[BEEF-vdW] Mn₄FeNi₁₅ intermetallic (P4/mmm), cobalt-on-nickel substitution (Co_{Ni}) (site 4 of 6), doped with 3.33% cobalt: density of states within about 0.4 eV of the Fermi level = 0.969 states/eV per atom, spin polarisation near the Fermi level = -1.97 %, largest spin moment on one atom = 3.233 μB
[r2SCAN] TiNb4C4 (I4/m): density of states within about 0.4 eV of the Fermi level = 0.405 states/eV per atom
[vdW-DF3-opt2] ScIrAu₂ intermetallic (P4/mmm): density of states within about 0.4 eV of the Fermi level = 0.191 states/eV per atom
[HSE06] ordered TiTa₀.₅Nb₀.₅C (P3m1), neutral niobium interstitial (Nbᵢ), supercell size: 48 atoms: density of states within about 0.4 eV of the Fermi level = 0.458 states/eV per atom
[r2SCAN] Fe2RuB3 (R32): density of states within about 0.4 eV of the Fermi level = 0.392 states/eV per atom, energy of mixing from RuB and FeB in the P-6m2 structure = 41.60 meV/atom
[r2SCAN] Sc₆Te₂Se (C2/m): density of states within about 0.4 eV of the Fermi level = 0.788 states/eV per atom
[r2SCAN+SOC] Ta₃As (tantalum arsenide) (I4̄): density of states within about 0.4 eV of the Fermi level = 0.513 states/eV per atom
[HSE06] Au3Cu5Sn8 (P-3m1), neutral H interstitial, 48-atom cell: density of states within about 0.4 eV of the Fermi level = 0.281 states/eV per atom